First-principles data

- pristine NiSi(010) in the Pnma setting, where b is the smallest lattice parameter, reaction [C4H9S]* + MoCl5 → Cl* + [C4H9S]MoCl4 at a full inhibitor layer of butanethiol (bound by BuSH → C4H9S* + H*; 4.4 per nm²), A = 1.13 nm² per cell: r²SCAN+rVV10 (remark: not checked against measurements; other bonds change too; the slab has a lower form) reaction energy (from the separated reactants to the adsorbed products) -1.49 eV, reaction energy (from the separated reactants to the separated products) 0.18 eV
- disordered RuO2 layer on Ru(0001), with 3.8 OH per nm² (a model of ruthenium's native oxide), reaction RuCpEt(CO)2 → Ru(C5H5)Et(CO)* + CO* (RuCpEt(CO)2 = dicarbonyl(cyclopentadienyl)(ethyl)ruthenium), 1.57 nm² cell: optB88-vdW//r²SCAN+rVV10 (remark: r2SCAN+rVV10 missed its lab check on barriers; its electronic state is in doubt; one patch of a glass that a learned potential made) activation barrier (from the adsorbed state) 1.28 eV, transition-state energy (relative to the separated reactants) 0.19 eV
- dried amorphous SiO$_2$ with 1.4 × 10¹⁴ free OH/cm² and strained, exposed surface Si, reaction [C6H5N]H* + Ru(EtCp)2 → [C6H5N]Ru(EtCp)* + EtCpH (Ru(EtCp)2 = bis(ethylcyclopentadienyl)ruthenium) at a full inhibitor layer of aniline (bound by aniline → C6H6N* + H*; 1.4 per nm²), less one molecule per cell,, A = 1.45 nm² per cell: HSE06-D3(BJ)//r²SCAN+rVV10 (remark: not checked against measurements; crowded by its periodic images; one patch of a glass that a learned potential made; the slab has a lower form) activation barrier (from the adsorbed state) 3.18 eV
- amorphous HfO$_2$ with 6.7×10¹⁴ OH/cm², reaction [C5H7O2]* + HfCl4 → Cl* + [C5H7O2]HfCl3* at a full inhibitor layer of acetylacetone (enol) (bound by Hacac + OH* → C5H7O2* + H2O; 3.3 per nm²), 10 Pa gas pressure, 1.19 nm² cell: transition-state theory on rev-vdW-DF2//r²SCAN+rVV10 (remark: not checked against measurements; from a constrained structure, not a true saddle; one patch of a glass that a learned potential made; the top may be a constrained point on the way into the layer; with estimated vibrations) log10 of the forward rate per site in s⁻¹, ignoring the reverse reaction (250 °C) 1.8
- Ru (0001), bare, bis(ethylcyclopentadienyl)ruthenium adsorbed on a full inhibitor layer of butylsilane (bound by SiH3(nBu) → SiC4H10* + H2; 6.3 per nm²), less one molecule per cell,, A = 1.57 nm² per cell: rev-vdW-DF2//r²SCAN+rVV10 (remark: not checked against measurements; the reference layer relaxed to a lower form) molecular adsorption energy (negative if bound) -0.59 eV
- pristine TiN(100), reaction [C3H7O]* + MoO2Cl2 → Cl* + [C3H7O]MoO2Cl at a full inhibitor layer of isopropanol (bound by iPrOH → C3H7O* + ½ H2; 5.0 per nm²), less one molecule per cell,, A = 1.78 nm² per cell: r²SCAN+rVV10 (remark: not checked against measurements) transition-state energy (relative to the separated reactants) -1.38 eV, activation barrier (from the adsorbed state) 0.64 eV, reaction energy (from the separated reactants to the separated products) -0.04 eV
- bare Cu(111), tetrakis(dimethylamido)hafnium adsorbed on a full inhibitor layer of butyltrihydroxysilane (bound by Si(nBu)(OH)3 → SiC4H11O3* + ½ H2; 5.4 per nm²), 1.48 nm² cell, gas at 10 Pa: transition-state theory on rev-vdW-DF2//r²SCAN+rVV10 (remark: not checked against measurements; the reference layer relaxed to a lower form; with estimated vibrations) log10 of the equilibrium fractional coverage by the intact molecule, ignoring reactions (250 °C) -11.7
- W (110), bare, trimethylaluminium adsorbed on a full inhibitor layer of butanethiol (bound by BuSH → C4H9S* + ½ H2; 6.1 per nm²), 10 Pa gas pressure, 1.48 nm² cell: transition-state theory on optB88-vdW//r²SCAN+rVV10 (remark: not checked against measurements; with estimated vibrations) log10 of the equilibrium fractional coverage by the intact molecule, ignoring reactions (250 °C) -8.5
- amorphous MoO$_3$ with 4.1 × 10¹⁴ OH/cm² (model of Mo native oxide), reaction Ru(PhEt)(Et-chd) → Ru(PhEt)* + Et-chd (Ru(PhEt)(Et-chd) = (1-ethyl-1,4-cyclohexadiene)(ethylbenzene)ruthenium), A = 1.46 nm² per cell: HSE06-D3(BJ)//r²SCAN+rVV10 (remark: not checked against measurements; one patch of a glass that a learned potential made) reaction energy (from the separated reactants to the separated products) -0.83 eV
- bare β-Mo2N(001), reaction SiMe3(NMe2) → SiMe3* + NMe2* (SiMe3(NMe2) = (dimethylamino)trimethylsilane), 1.44 nm² cell, gas at 10 Pa: transition-state theory on rev-vdW-DF2//r²SCAN+rVV10 (remark: this method missed its lab check on sticking probabilities; its electronic state is in doubt; r2SCAN+rVV10's magnetism here may be an artefact; the path was followed in a higher electronic state; the slab has a lower form; with estimated vibrations) log10 of the rate constant of the reaction from the adsorbed state in s⁻¹ (250 °C) 3.7
- Si0.5Ge0.5(100), with OH on each dimer's Si and H on its Ge, on alternate sides of the row, reaction O-H* + MoOCl4 → O-MoOCl3* + HCl, 1.22 nm² cell: HSE06-D3(BJ)//r²SCAN+rVV10 (remark: r2SCAN+rVV10 missed its lab check on barriers; its electronic state is in doubt; one random arrangement of the alloy) transition-state energy (relative to the separated reactants) -1.17 eV
- Mo(C$_6$H$_6$)$_2$-dosed a-Ta$_2$O$_5$, 4.7 OH/nm², i.e. O-H* + Mo(C$_6$H$_6$)$_2$ → O-Mo(C$_6$H$_6$)(C$_6$H$_6$·H)*, reaction Mo(C6H6)(C6H6·H)* + H2 → Mo(C6H6·H)(H2)* + C6H6 (with the co-reactant's H-H bond parted), A = 1.27 nm² per cell: HSE06-D3(BJ)//r²SCAN+rVV10 (remark: not checked against measurements; one patch of a glass that a learned potential made; the slab has a lower form) reaction energy (from the separated reactants to the separated products) 1.18 eV
- bare cubic TaN(100), distorted, reaction MoO2Cl2 → MoOCl2* + O* at a full inhibitor layer of aniline (bound by aniline → C6H6N* + ½ H2; 3.9 per nm²), 1.54 nm² cell: rev-vdW-DF2//r²SCAN+rVV10 (remark: not checked against measurements; from a constrained structure, not a true saddle; its electronic state is in doubt; other bonds change too; the ideal slab's distortion is peculiar to this cell) transition-state energy (relative to the separated reactants) -0.73 eV, shift of the transition-state energy by the inhibitor (inhibited less uninhibited surface, each at its best site) 3.85 eV
- wurtzite CoO(0001) with 5.7 bridging OH per nm² (a model of cobalt's native oxide), reaction MoO2Cl2 → MoO2Cl* + Cl* at a full inhibitor layer of 3-hexyne (bound by hexyne + H* → C6H11*; 2.8 per nm²), 1.40 nm² cell: r²SCAN+rVV10 (remark: not checked against measurements; from a constrained structure, not a true saddle; the top may be a constrained point on the way into the layer) transition-state energy (relative to the separated reactants) 0.78 eV, shift of the transition-state energy by the inhibitor (inhibited less uninhibited surface, each at its best site) 3.26 eV
- amorphous WO3 with 4.1 OH per nm² (a model of tungsten's native oxide), carrying the product of O-H* + Ru(C6H6)(chd) → O-Ru(C6H6)(chd·H)*, reaction Ru(C6H6)(chd·H)* + H2 → Ru(chd·H)(H2)* + C6H6 (with the co-reactant's H-H bond parted), A = 1.46 nm² per cell: HSE06-D3(BJ)//r²SCAN+rVV10 (remark: not checked against measurements; a higher saddle may lie on the way; a lower path may exist; an unconfirmed saddle; one patch of a glass that a learned potential made) activation barrier (from the adsorbed state) 0.58 eV, transition-state energy (relative to the separated reactants) 0.48 eV
- Si(100)-(2×1), with one H on each dimer atom, carrying the product of Mo(cht)(CO)3 → Mo(cht)(CO)2* + CO, reaction Mo(cht)(CO)2* + H2 → Mo(cht)(CO)(H2)* + CO, 1.18 nm² cell: HSE06-D3(BJ)//r²SCAN+rVV10 (remark: not checked against measurements) reaction energy (from the separated reactants to the adsorbed products) 0.96 eV, reaction energy (from the separated reactants to the separated products) 1.16 eV, desorption energy of the gaseous product 0.20 eV
- amorphous Al$_2$O$_3$ with 7.2×10¹⁴ OH/cm², reaction [C7H5O2]* + MoCl5 → Cl* + [C7H5O2]MoCl4* at a full inhibitor layer of benzoic acid (bound by PhCOOH + OH* → C7H5O2* + H2O; 4.5 per nm²), less one molecule per cell,, 10 Pa gas pressure, 1.11 nm² cell: transition-state theory on HSE06-D3(BJ)//r²SCAN+rVV10 (remark: not checked against measurements; a chelated product may be lower; a product has no bond to the surface, and might desorb; from a constrained structure, not a true saddle; one patch of a glass that a learned potential made; other bonds change too; the product can fall back, so it assumes a further step that takes 1 s; the slab has a lower form; with estimated vibrations) log10 of the net rate per site in s⁻¹, ignoring competing reactions (250 °C) -16.5, log10 of the net rate per site in s⁻¹, ignoring competing reactions (400 °C) -15.7, log10 of the net rate per site in s⁻¹, ignoring competing reactions (550 °C) -15.4
- GaN(0001), with OH on three in four of the top Ga atoms and H2O on the rest, reaction Ru(tmm)(CO)3 → Ru(tmm)(CO)2* + CO (Ru(tmm)(CO)3 = tricarbonyl(trimethylenemethane)ruthenium), 1.05 nm² cell: HSE06-D3(BJ)//r²SCAN+rVV10 (remark: not checked against measurements; the polar slab has an unscreened field; the slab has a lower form) reaction energy (from the separated reactants to the adsorbed products) 0.75 eV, reaction energy (from the separated reactants to the separated products) 0.92 eV, desorption energy of the gaseous product 0.17 eV
- hydroxylated w-ZnO(0001) with 5.6 bridging OH nm⁻², reaction Hf(NMe2)4 → Hf(NMe2)3* + NMe2* (Hf(NMe2)4 = tetrakis(dimethylamido)hafnium) at a full inhibitor layer of aniline (bound by aniline + OH* → C6H6N* + H2O; 4.9 per nm²), 10 Pa gas pressure, 1.44 nm² cell: transition-state theory on rev-vdW-DF2//r²SCAN+rVV10 (remark: not checked against measurements; from a constrained structure, not a true saddle; the final products' energy is unknown; the polar slab has an unscreened field; with estimated vibrations) log10 of the net rate per site in s⁻¹, ignoring competing reactions (150 °C) -99.2, log10 of the net rate per site in s⁻¹, ignoring competing reactions (250 °C) -81.7, log10 of the net rate per site in s⁻¹, ignoring competing reactions (350 °C) -69.8
- hydroxylated monoclinic ZrO2(-111), with 4.5 bridging OH per nm², carrying the product of Ru(chd)(CO)3 → Ru(chd)(CO)2* + CO, reaction Ru(chd)(CO)2* + H2 → RuH(CO)2(chd·H)*, A = 1.33 nm² per cell: optB88-vdW//r²SCAN+rVV10 (remark: not checked against measurements; other bonds change too; the adsorbed and transition states count from slightly different forms of the surface; the reference surface relaxed to a lower form; the saddle may be that of another motion) activation barrier (from the adsorbed state) 0.90 eV
- bare Mo(110), reaction MoO2Cl2 → MoO2Cl* + Cl* at a full inhibitor layer of 1,3-diisopropylimidazol-2-ylidene (bound by IiPr → C9H15N2* + ½ H2; 2.0 per nm²), less one molecule per cell,, 1.54 nm² cell, gas at 10 Pa: transition-state theory on optB88-vdW//r²SCAN+rVV10 (remark: not checked against measurements; an upper limit; with estimated vibrations) log10 of the reaction probability per collision (400 °C) 0.0
- amorphous Si$_2$N$_2$O slab bearing NH$_2$ (1.7 nm⁻²), OH (3.4 nm⁻²) and NH (3.4 nm⁻²), tetrakis(dimethylamido)hafnium adsorbed on a full inhibitor layer of (dimethylamino)trimethylsilane (bound by SiMe3(NMe2) + H* → SiC3H9* + C2H7N; 2.5 per nm²), less one molecule per cell,, 10 Pa gas pressure, 1.18 nm² cell: transition-state theory on optB88-vdW//r²SCAN+rVV10 (remark: not checked against measurements; one patch of a glass that a learned potential made; the slab has a lower form; with estimated vibrations) log10 of the equilibrium fractional coverage by the intact molecule, ignoring reactions (250 °C) -5.2
- AlN(0001), with NH2 on three in four of the top Al atoms and NH3 on the rest, carrying the product of N-H* + Ru(acac)2(CO)2 → N-Ru(acac)(CO)2* + Hacac, reaction Ru(acac)(CO)2* + H2 → RuH(CO)2* + Hacac, A = 1.00 nm² per cell: ωB97M-V//r²SCAN+rVV10 (remark: not checked against measurements; the polar slab has an unscreened field; the precursor's own reaction is doubtful) reaction energy (from the separated reactants to the adsorbed products) -0.51 eV, reaction energy (from the separated reactants to the separated products) 0.34 eV, desorption energy of the gaseous product 0.85 eV